Compound	Symmetry	Case	expt.	Method	Remark	Result
InGaSb₂ (indium gallium antimonide)	P3m1, trigonal	S on the Sb site (next to 3 Ga and 1 In), 1 in every 18 substituted	-	r2SCAN meta-GGA	-	calculated energy gap between occupied and unoccupied states 0.000 eV
InGa₂Sb₃ (indium gallium antimonide)	P3m1, trigonal	Te on the Sb site (next to 3 Ga and 1 In), 1 in every 12 substituted	-	DFT (PBEsol)	-	calculated energy gap between occupied and unoccupied states 0.000 eV
Ga₅PAs₄	Cm, monoclinic	Sn on the As site (site 3 of 4), 1 in every 12 substituted	undoped GaP0.2As0.8 (alloy, F-43m): band gap 1.65 eV (300 K, direct, electroreflectance)	DFT (PBEsol)	-	calculated energy gap between occupied and unoccupied states 0.000 eV; calculated width of the largest electronic gap close to E_F 0.202 eV
Si8Ge7S	Cm	close pair	-	DFT (PBE)	-	calculated energy gap between occupied and unoccupied states 0.000 eV
TaNbP2	Imm2	Si substituting for P (site 3 of 6), 8.33% Si	-	DFT (PBEsol)	-	calculated energy gap between occupied and unoccupied states 0.000 eV
C40 MoSi₂	-	neutral Mo vacancy, 27 atoms/cell	-	r2SCAN meta-GGA	-	calculated energy gap between occupied and unoccupied states 0.000 eV
MoSnSi (molybdenum tin silicide)	P3₂12, trigonal	In on the Sn site, 1 in every 9 substituted	-	DFT (PBEsol)	-	calculated energy gap between occupied and unoccupied states 0.000 eV
BiSb₃Se₂Te₄	Cm, monoclinic	-	-	HSE06@PBE	-	calculated energy gap between occupied and unoccupied states 0.021 eV
In₃GaAl₂As₆ (indium gallium aluminum arsenide)	P3m1, trigonal	Bi on the In site (site 3 of 3), 1 in every 9 substituted	-	r2SCAN meta-GGA	-	calculated energy gap between occupied and unoccupied states 0.000 eV
Mg3Sb2	P-3m1	neutral Mg vacancy (6-fold site), 45-atom cell	-	DFT (PBE)	-	calculated energy gap between occupied and unoccupied states 0.000 eV
SnGe3Si8	P3m1	neutral Ge vacancy (site 2 of 3), 36-atom cell	-	PW91	-	calculated energy gap between occupied and unoccupied states 0.000 eV
WMo₃Se₈ (tungsten molybdenum selenide)	P6̄m2, hexagonal	neutral Mo-on-Se antisite defect (site 1 of 4), 36 atoms/cell	-	DFT (PBE)	-	calculated energy gap between occupied and unoccupied states 0.000 eV
GaAlSb2	Pmc21	Ge substituting for Al, 1 in 8	-	PBE+D3	-	calculated energy gap between occupied and unoccupied states 0.000 eV
HfSnS₄ (hafnium tin sulfide)	P3m1, trigonal	Sb on the Sn site, dopant: Sb, 25%	-	DFT-LDA	-	calculated energy gap between occupied and unoccupied states 0.000 eV
MgCoGeO4	Imma	-	-	HSE06 hybrid DFT	-	calculated energy gap between occupied and unoccupied states 3.271 eV; maximum site-projected spin moment 2.496 μB
Sb₄Se₃Te₃	P1̄, triclinic	Si on the Sb site (site 2 of 2), 1 in every 12 substituted	-	rev-vdW-DF2	-	calculated energy gap between occupied and unoccupied states 0.000 eV
delta-HAlO₂	Pmn2₁, orthorhombic	neutral H self-interstitial, 32 atoms/cell	-	HSE06@PBE	-	calculated energy gap between occupied and unoccupied states 3.329 eV; total spin magnetic moment of the cell 1 μB; maximum site-projected spin moment 0.254 μB
In4GaAlN6	P3m1	O substituting for N (site 4 of 6), 1 in 18	-	DFT (PBEsol)	-	calculated energy gap between occupied and unoccupied states 0.000 eV
Sn₂GeSeTe₂	P3m1, trigonal	In on the Sn site (next to 6 Te), 1 in every 8 substituted	-	revPBE	-	calculated energy gap between occupied and unoccupied states 0.000 eV
InGaAl₂N₄ (indium gallium aluminum nitride)	Pm, monoclinic	C on the N site (next to 3 Al and 1 Ga), dopant: C, 12.5%	-	DFT (PBE)	-	calculated energy gap between occupied and unoccupied states 0.000 eV
Cd3SSeTe	P3m1	P substituting for Te (site 1 of 2), 25% P	-	DFT (PBEsol)	-	calculated energy gap between occupied and unoccupied states 0.000 eV
intermetallic SrHfCu₁₀	P6/mmm, hexagonal	-	-	DFT (PBEsol)	-	calculated energy gap between occupied and unoccupied states 0.000 eV
Na2Sr2CS	P-6	neutral Sr vacancy, 36-atom cell	-	DFT (PBEsol)	-	calculated energy gap between occupied and unoccupied states 0.000 eV
WMoS3Te	P3m1	Sb substituting for W, under -1.5% of biaxial strain in the (0001) plane (on the ordered crystal's own axes), 1 in 4	-	DFT-LDA	-	calculated energy gap between occupied and unoccupied states 0.000 eV
zinc-blende GaAs	F-43m	Ge substituting for Ga, 12.5% Ge	-	PW91	-	calculated energy gap between occupied and unoccupied states 0.000 eV
NbScN₂Br₂	-	C on the N site (site 2 of 2) in a sheet, dopant: C, 25%	-	HSEsol	-	calculated energy gap between occupied and unoccupied states 0.000 eV
Na₄CuPdF₈ (sodium copper palladium fluoride)	P1̄, triclinic	-	-	HSE06 hybrid DFT	-	calculated energy gap between occupied and unoccupied states 3.562 eV; maximum site-projected spin moment 0.811 μB
Mo2S3Se	P-3m1	neutral Mo vacancy (next to 6 S), 36-atom cell	-	DFT-LDA	doubtful: the moment doesn't fit the electron count, so bands are partly filled on this k-mesh	calculated energy gap between occupied and unoccupied states 0.000 eV
hexagonal InN	-	neutral In vacancy, 36 atoms/cell	-	DFT (PBEsol)	-	calculated energy gap between occupied and unoccupied states 0.000 eV
Ga₂SiO₅	Pnma, orthorhombic	neutral Si self-interstitial, 32 atoms/cell	-	HSE06@PBE	-	calculated energy gap between occupied and unoccupied states 1.801 eV
graphite (C)	P6₃/mmc, hexagonal	-	-	MS2	-	calculated energy gap between occupied and unoccupied states 0.000 eV
SnGe₂N₄	Imma, orthorhombic	C on the N site (next to 3 Ge and 1 Sn), 1 in every 16 substituted	-	HSE06 hybrid DFT	doubtful: the step to a band edge, which was taken from another method's bands, may not hold here	calculated energy gap between occupied and unoccupied states 0.000 eV